Computed values

Mo_Mg in tetragonal MgZnSe₂ (space group P4̄m2) (an ordered alloy) was studied in DD-RSH-CAM, where its photoluminescence linewidth at 300 K for recombination of a valence-band hole with the defect in charge state 0 equals 0.37 eV.

Sn_Al in cubic InAl₃P₄ (space group P4̄3m) (an ordered alloy) was studied in DD-RSH-CAM (remark: this method missed its lab check on levels), where its photoluminescence linewidth at 300 K for recombination of a valence-band hole with the defect in charge state 0 equals 0.26 eV.

Within HSE06, Bi on In's site in InAl3As4 (space group P-43m) (an ordered alloy) is found to have a full width at half maximum of the emission band at 300 K for electron capture at charge +1 of 0.21 eV.

Within HSE06, Rh on Al's site in rhombohedral LaAlO3 (space group R-3c) is found to have a full width at half maximum of the emission band at 300 K for electron capture at charge +1 of 0.65 eV.

Ruᵢ in cubic Ga₃AlP₄ (space group P4̄3m) (an ordered alloy) was studied in HSE06 (remark: a lower state may be missing; this method missed its lab check on levels), where its full width at half maximum of the emission band at 300 K for electron capture at charge +1 equals 0.25 eV.

Cu on Zn's site in MgZnO2 (space group Pmc21) (an ordered alloy) was studied in HSE06 (remark: this method missed its lab check on levels), where its full width at half maximum of the emission band at 300 K for electron capture at charge +1 equals 0.64 eV.

Within DD-RSH-CAM, Pb on Al's site in GaAl3P4 (space group P-43m) (an ordered alloy) (remark: a lower state may be missing; this method missed its lab check on levels) is found to have a photoluminescence linewidth at 300 K for recombination of a valence-band hole with the defect in charge state 0 of 0.29 eV.

Within DD-RSH-CAM, I_P in zinc-blende AlP (space group F4̄3m) (remark: a charge may not be stable) is found to have a photoluminescence linewidth at 300 K for recombination of a valence-band hole with the defect in charge state +1 of 0.31 eV.